Simulation summary

According to r²SCAN+D3(BJ), TeBr [C2/m, No. 12] has a calculated bandgap energy of 0.96 eV.